Ag3SbTe4 [C2/m], neutral Ag antisite on the Te site (next to 4 Ag and 2 Sb), 24-atom cell, from the pure elements
functional: PET-MAD-S 1.6 (machine-learned potential)
energy of formation: 0.8 eV

Y2ZrN3 [I4/mmm], neutral interstitial O atom, 30-atom cell, from the pure elements
functional: r2SCAN+D3(BJ)-ATM
energy of formation: -1.6 eV

Mg14CuAl [P-6m2], neutral interstitial Al, 48-atom cell, from the pure elements
functional: r2SCAN+D3(BJ)
remark: doubtful: it includes the strain energy of another functional's geometry
energy of formation: 0.3 eV

Hg5ZnTe6 [P3m1], neutral Hg monovacancy (site 5 of 5), 48-atom cell, from the pure elements
functional: MACE-MPA-0 (machine-learned potential)
energy of formation: 0.7 eV

In2Al2P3As [Cm], neutral Al vacancy (next to 1 As and 3 P), 32-atom cell, from the pure elements
functional: rev-vdW-DF2
remark: doubtful: it includes the strain energy of another functional's geometry
energy of formation: 3.0 eV

CuIn4AlO8 [F-43m], neutral In monovacancy, 28-atom cell, from the pure elements
functional: MACE-MPA-0 (machine-learned potential)
energy of formation: 2.4 eV

ScNbPt2Sn2 [Pmn21], neutral Sc monovacancy, 24-atom cell, from the pure elements
functional: DFT-HSE06
remark: doubtful: it includes the strain energy of another functional's geometry
energy of formation: 5.0 eV

ordered Sc0.625In0.25Ga0.125N [Cm], neutral In antisite on the Sc site (site 3 of 5), 32-atom cell, from the pure elements
functional: DFT-r2SCAN
energy of formation: 4.7 eV

WCr2PtN [P4/mmm], neutral Cr antisite on the W site, 40-atom cell, from the pure elements
functional: DFT-PBEsol
energy of formation: -0.4 eV

Nb2WSi3C6 [P3m1], neutral Nb antisite on the W site, 48-atom cell, from the pure elements
functional: DFT-r2SCAN
energy of formation: -1.2 eV

Fe3PtPdNi7 [Pmm2], neutral Pd-on-Fe antisite (next to 10 Ni and 2 Pt), 48-atom cell, from the pure elements
functional: DFT-r2SCAN
energy of formation: 0.7 eV

AgCu2GaS4 [Pmn21], neutral Cu monovacancy, 32-atom cell, from the pure elements
functional: PET-MAD-S 1.6 (machine-learned potential)
energy of formation: 2.0 eV

NbMoCr4 [F-43m], neutral Mo antisite on the Cr site, 24-atom cell, from the pure elements
functional: DFT-r2SCAN
energy of formation: 0.3 eV

MnSnSb2O8 [Cmmm], neutral Sb monovacancy, 24-atom cell, from the pure elements
functional: DFT-HSE06
remark: not the ground state; doubtful: it includes the strain energy of another functional's geometry
energy of formation: 9.1 eV

MgZn5S4Se2 [Cm], neutral Cu interstitial, 24-atom cell, from the pure elements
functional: r2SCAN+D4
energy of formation: 3.1 eV

Mg3AuAg2 [P-3m1], neutral Ag monovacancy (site 1 of 3), 36-atom cell, from the pure elements
functional: r2SCAN+SOC
remark: doubtful: it includes the strain energy of another functional's geometry
energy of formation: 0.3 eV

La2AgAl7 [P-4m2], neutral interstitial Al, 30-atom cell, from the pure elements
functional: DFT-PBEsol
energy of formation: 2.6 eV

Yb7Au3 [P63mc], neutral Yb interstitial, 40-atom cell, Au-rich
functional: DFT-r2SCAN
energy of formation: 2.8 eV

Ta5Al3 [Fmmm], neutral Al vacancy (9-fold site), 32-atom cell, Al-rich
functional: rev-vdW-DF2
remark: doubtful: it includes the strain energy of another functional's geometry
energy of formation: 2.5 eV

ZnAl2Se3Te [P1], neutral Al vacancy (site 2 of 2), 35-atom cell, from the pure elements
functional: r2SCAN+D4
remark: doubtful: it includes the strain energy of another functional's geometry
energy of formation: 4.7 eV

FeSeS [P213], neutral interstitial H atom, 24-atom cell, from the pure elements
functional: DFT-PBEsol
energy of formation: 1.1 eV

Rh3Cu3S8 [R-3m], neutral S monovacancy (next to 2 Cu and 2 Rh), 28-atom cell, from the pure elements
functional: SevenNet-l3i5 (machine-learned potential)
energy of formation: 0.9 eV

BaCuBiTe3 [P-1], neutral Cu antisite on the Bi site, 36-atom cell, from the pure elements
functional: r2SCAN+D3(BJ)-ATM
remark: doubtful: it includes the strain energy of another functional's geometry
energy of formation: 1.5 eV

ordered Ga0.75Al0.25As0.75Sb0.25 [R3m], neutral Sb antisite on the As site (site 2 of 6), 48-atom cell, from the pure elements
functional: rev-vdW-DF2
remark: doubtful: it includes the strain energy of another functional's geometry
energy of formation: 0.6 eV

NpAl3 [Pm-3m], neutral Np antisite on the Al site, 32-atom cell, Al-rich
functional: DFT-PBEsol
energy of formation: 1.2 eV

Mg4Bi3 [I-43d], neutral Mg vacancy, 28-atom cell, Bi-rich
functional: PET-MAD-S 1.6 (machine-learned potential)
energy of formation: 0.6 eV

Zr2VS4Te2 [Cm], neutral interstitial H atom, 27-atom cell, from the pure elements
functional: r2SCAN+D3(BJ)
energy of formation: -0.3 eV

CrPt6Sb [P4/mmm], neutral Pt vacancy (next to 8 Pt and 4 Sb), 32-atom cell, from the pure elements
functional: DFT-r2SCAN
energy of formation: 0.0 eV

ordered In0.625Ga0.375Te [I4/mmm], neutral In antisite on the Te site (next to 1 Ga and 5 In), 32-atom cell, from the pure elements
functional: r2SCAN+D3(BJ)
remark: doubtful: it includes the strain energy of another functional's geometry
energy of formation: 1.0 eV

Y2RhGa6 [P-3], neutral Rh antisite on the Ga site, 27-atom cell, from the pure elements
functional: DFT-r2SCAN
energy of formation: -0.7 eV

ordered Ga0.375Al0.625P [R3m], neutral Ga monovacancy (site 1 of 3), 48-atom cell, from the pure elements
functional: DFT-r2SCAN
energy of formation: 5.1 eV

ordered TiTa0.5Nb0.5C2 [I4/mmm], neutral C monovacancy (next to 1 Nb, 1 Ta and 4 Ti), 32-atom cell, from the pure elements
functional: DFT-HSE06
remark: doubtful: it includes the strain energy of another functional's geometry
energy of formation: 0.8 eV